Compound, System, Theory, Remark, Result
gaseous MoOCl2, -, ωB97M-V//PBE0-D3(BJ), -, energy of the broken-symmetry singlet relative to the triplet 25.7 kJ/mol
"β-Si₃N₄(0001) (NH₂: 6.0 nm⁻², NH: 6.0 nm⁻²)", "band of the N-H stretch of weakly hydrogen-bonded NH bonded to two Si (one mode per cell) at the reacting site before the step N-HfCl3* + NH3 → N-HfCl2(NH2)* + HCl (earlier: HfCl4 binds at N-H and loses Cl as HCl), A_cell = 1.5 nm²", rev-vdW-DF2, -, average bond length for the stretching mode 1.034 Å
decomposition of surface-bound HCOO to surface-bound CO₂ and hydrogen adatom on W(110), -, RPBE//rev-vdW-DF2, -, activation energy from the adsorbed reactant 0.44 eV
amorphous indium gallium zinc oxide with an atomic ratio of In:Ga:Zn = 5:1:3, "O atom (bonded to 3 In and 1 Zn at 2.09 to 2.38 Å), defect-free, melt-quenched sample 3", r2SCAN with semicore states, such values missed their lab check; a learned potential made the glass, nuclear quadrupole coupling constant C_Q of ¹⁷O -1.05 MHz
gas-phase ion-pair formation e⁻ + BEt3 → BEt2⁺ + C2H5⁻ + e⁻, -, CCSD(T)//ωB97X-D3(BJ), not checked against measurements, "Eth (thermochemical, 0 K) 10.41 eV"
the gas-phase dissociative electron attachment e⁻ + NiBr → Ni + Br⁻, -, ωB97M-V//ωB97X-D3(BJ), not checked against measurements, "Eth (thermochemical, 0 K) 0.22 eV"
"Si(111), with one H on each top Si atom", "etch step (*Si)GeBr3 + HF(g) → *SiH + GeBr3F(g) (HF breaking the last Ge-Si back bond), 1.15 nm² cell", rev-vdW-DF2//r2SCAN+rVV10, not checked against measurements, "E_ads before reaction (negative = bound) -0.24 eV; reaction energy at infinite separation of both reactants and products 0.38 eV; reaction energy before product desorption, relative to the separated reactants 0.11 eV; ΔE_des of the gaseous product 0.27 eV"
amorphous indium gallium zinc oxide with an atomic ratio of In:Ga:Zn = 2:1:2, "O atom (bonded to 2 In and 2 Zn; 2.63 Å from the defect) at an O vacancy holding one H (charge -1; as H on metal; the missing O was bonded to 3 In and 1 Ga; nearest metals Ga at 1.6 Å, In at 2.2 Å, In at 2.4 Å, In at 2.5 Å and Ga at 3.4 Å)", r2SCAN, "not checked against measurements; a learned potential made the glass; it may ionize in a larger cell; metals trap two of the electrons, and in HSE06 such forms are almost never as stable as charge +1; includes a lasting rearrangement of the glass; without the cell's charged background, about 0.2 eV higher per unit of positive charge; with the core hole its sign may differ", initial-state O 1s core-level binding energy shift relative to the O average in the defect-free film 0.03 eV; initial-state oxygen 1s core-electron binding energy minus that of the same atom without the defect -0.25 eV
gas-phase dissociation c-C4H7F⁺ → C4H7 (SMILES [CH]1CCC1) + F⁺, parent molecule: fluorocyclobutane, ωB97M-V//ωB97X-D3(BJ), not checked against measurements, dissociation energy D_0 12.56 eV
"HCl-adsorbed bixbyite Y₂O₃(111) (1.5 HCl/nm², initially bare)", A = 1.94 nm² per surface cell, HSE06//r2SCAN+rVV10, -, E_VBM − E_vac for the upper half of the slab -6.87 eV; vacuum-referenced CBM projected on the upper half of the slab -1.53 eV
low-cristobalite SiO₂(101) (single-silanol coverage: 4.9 nm⁻²), "loss peak (mostly the O-H stretch of OH bonded to Si) in the infrared difference spectrum (after less before, reacting groups only, field normal to the surface, 20 cm-1 line width) of the step O-SiH3* + H2O → O-SiH2(OH)* + H2 (earlier: SiH3(NiPr2) binds at O-H and loses NiPr2 as HNiPr2), A_cell = 1.6 nm²", r2SCAN+rVV10, not checked against measurements; the product may have lower forms, "IR band strength lost per cell, taken as that of one line with the same peak amplitude 44 km/mol"
clean (101̄0)-oriented AlN surface, "surface N atom (bonded to H and 3 Al; level with the adsorbate-free surface's top heavy atom) beside reacted HCOOH (split into CHO2 (on Al) and H (on N)), areal coverage of 1.08 per square nanometer", PBEsol ΔSCF on r2SCAN+rVV10 geometries, "its lab check passed, but had no case like this; other products may be lower", "N 1s binding energy (referenced to the vacuum level of the adsorbate-free surface, calibrated to one measured line) 403.01 eV; ΔBE(N 1s) vs. the substrate peak 1.66 eV"